formula  case  theory  remark  initial-state C 1s binding-energy shift from the perfect crystal (mean over 3 atoms 2.1 Å from the defect's centre) [eV]  initial-state C 1s binding-energy shift from the perfect crystal (one atom 3.3 Å from the defect's centre) [eV]  initial-state C 1s binding-energy shift from the perfect crystal (mean over 2 atoms 3.9 Å from the defect's centre) [eV]  initial-state C 1s binding-energy shift from the perfect crystal (mean over 2 atoms 4.1 Å from the defect's centre) [eV]
4H-carborundum  B_{Si}–S_{C} pair, polytype 4H, defect charge +1, positions: Si (4-fold C coordination, 1.88-1.89 Å) and C (4-fold Si coordination, 1.88-1.90 Å)  DFT-r2SCAN  such values missed their lab check  0.40  0.55  0.57  0.60